Computed values

crystal  symmetry  system  functional  remark  result
SrPd2As2  I4/mmm  at 8 GPa  DFT (PBE)  -  N(E) within ~0.2 eV of EF 0.368 states/eV per atom
delta-NTi  -  +0.8% (111) biaxial strain  DFT (PBE)  -  N(E) within ~0.2 eV of EF 0.414 states/eV per atom; mean magnitude of the group velocity on the Fermi surface 7.122 10⁵ m/s; elastic strain energy 2.153 meV atom⁻¹; average in-plane normal stress (+ tensile, − compressive) 4.286 GPa
CrRe2  #164  -  WC+SOC  -  N(E) within ~0.2 eV of EF 1.090 states/eV per atom; mean magnitude of the group velocity on the Fermi surface 4.032 10⁵ m/s
Se4TaW  #187  +0.5% (0001) biaxial strain  DFT (PBE)  -  N(E) within ~0.2 eV of EF 0.431 states/eV per atom
GeTiZn2  #123  -  DFT (PBEsol)  -  N(E) within ~0.2 eV of EF 0.334 states/eV per atom; mean magnitude of the group velocity on the Fermi surface 6.046 10⁵ m/s
Br3K2  #167  -  DFT (r2SCAN)  -  N(E) within ~0.2 eV of EF 1.060 states/eV per atom
Ag2In3  C2/m  at 2 GPa  rVV10  doubtful: the k-mesh, or the interpolation on it, may be too coarse  N(E) within ~0.2 eV of EF 0.356 states/eV per atom
HfRu2Si2Sr  #99  -  DFT (PBE)  -  N(E) within ~0.2 eV of EF 0.680 states/eV per atom
CoNi2Pd  #123  -  DFT (r2SCAN)  -  N(E) within ~0.2 eV of EF 0.927 states/eV per atom; mean magnitude of the group velocity on the Fermi surface 3.583 10⁵ m/s; degree of spin polarisation around EF -63.01 %; maximum spin magnetic moment on a single atom 2.169 μB
Co3Fe2Ni3  #115  -  DFT (PBEsol)  -  N(E) within ~0.2 eV of EF 0.770 states/eV per atom; degree of spin polarisation around EF -41.95 %; maximum spin magnetic moment on a single atom 2.645 μB
PbSi7  #160  -  GFN1-xTB (tight binding)  -  N(E) within ~0.2 eV of EF 0.227 states/eV per atom
Al4Co2Ti  #8  under uniaxial strain of -0.75% in the [001] direction  DFT (PBEsol)  -  N(E) within ~0.2 eV of EF 0.668 states/eV per atom; elastic strain energy 0.301 meV atom⁻¹; σ_uniaxial (tensile > 0) -0.896 GPa
CNNbTa  #160  -  DFT-LDA  -  N(E) within ~0.2 eV of EF 0.301 states/eV per atom; mean magnitude of the group velocity on the Fermi surface 7.869 10⁵ m/s
SnSeTe  -  sheet  DFT (PBE)  -  N(E) within ~0.2 eV of EF 0.716 states/eV per atom
S4VW  #187  -  DFT (r2SCAN)  -  N(E) within ~0.2 eV of EF 0.139 states/eV per atom; degree of spin polarisation around EF -57.63 %; maximum spin magnetic moment on a single atom 0.964 μB
ordered GeS0.25Se0.5Te0.25  #25  -  DFT (r2SCAN)  -  N(E) within ~0.2 eV of EF 0.007 states/eV per atom
WReSe2Te2  P3m1  -  DFT (PBE)  -  N(E) within ~0.2 eV of EF 0.486 states/eV per atom; degree of spin polarisation around EF 53.53 %; maximum spin magnetic moment on a single atom 0.767 μB
ordered Si0.5Ge0.25Sn0.25  #156  uniaxial [11-20] strain of +3%, laterally clamped  DFT (PBE)  -  N(E) within ~0.2 eV of EF 0.050 states/eV per atom
BiNb2SbS4  P-3m1  on the lattice of BiNb2AsS4  WC  doubtful  N(E) within ~0.2 eV of EF 0.207 states/eV per atom
MoP2  #12  uniaxial [010] strain of +2%, laterally clamped  DFT (PBEsol)  -  N(E) within ~0.2 eV of EF 0.256 states/eV per atom; elastic strain energy 5.547 meV atom⁻¹; σ_uniaxial (tensile > 0) 6.125 GPa
CN3Zr4  #221  +1.2% (001) biaxial strain  r2SCAN+D3(BJ)-ATM+SOC  -  N(E) within ~0.2 eV of EF 0.283 states/eV per atom
Pt2HfSi  P21/m  -  PBE+SOC  -  N(E) within ~0.2 eV of EF 0.432 states/eV per atom
ordered Ta0.5Nb1.5CN  #8  uniaxial [010] strain of +2%, laterally clamped  DFT-LDA  -  N(E) within ~0.2 eV of EF 0.429 states/eV per atom; elastic strain energy 5.122 meV atom⁻¹; σ_uniaxial (tensile > 0) 6.722 GPa
NaCl-type LaSe  -  -  DFT-LDA  -  N(E) within ~0.2 eV of EF 0.647 states/eV per atom; mean magnitude of the group velocity on the Fermi surface 6.372 10⁵ m/s
Pt5Y  #191  -  DFT (PBEsol)  -  N(E) within ~0.2 eV of EF 0.682 states/eV per atom
Pb3Si3Sn2  #6  -  DFT (PBEsol)  -  N(E) within ~0.2 eV of EF 0.304 states/eV per atom
CdSnPCl  P3m1  -  rev-vdW-DF2  -  N(E) within ~0.2 eV of EF 0.191 states/eV per atom
ordered Al2Se1.5Te1.5  #10  under biaxial strain of +1.5% in the (001) plane, other dimensions fixed  PBE+D3(BJ)  -  N(E) within ~0.2 eV of EF 0.163 states/eV per atom; elastic strain energy 4.305 meV atom⁻¹; average in-plane normal stress (+ tensile, − compressive) 1.993 GPa
BGaNSb  #156  -  LDA (VWN)  -  N(E) within ~0.2 eV of EF 0.143 states/eV per atom
GeOsV6  #200  -  revPBE  -  N(E) within ~0.2 eV of EF 0.856 states/eV per atom
AlNi4Ti  #216  -  DFT-LDA  -  N(E) within ~0.2 eV of EF 0.875 states/eV per atom
WNbS3Se  -  sheet, +1.5% uniaxial strain in its plane, at right angles to a shortest lattice vector, other dimensions held  GFN1-xTB (tight binding)  -  N(E) within ~0.2 eV of EF 0.775 states/eV per atom; elastic strain energy 1.687 meV atom⁻¹; uniaxial stress (tension positive) 1.096 N/m